Computed values

According to r2SCAN on HSE06 geometries, the (Al_Hf + Sc_Hf) complex in monoclinic hafnium dioxide (charge -1, spin 1/2, about C1 symmetry, nucleus: Sc with 7 O at 2.04 to 2.76 Å, part of the defect, 2.76 Å from the atom with the most spin) (remark: not checked against measurements; this charge is never the stable one) has an e²qQ/h of ⁴⁵Sc of -33.3 MHz.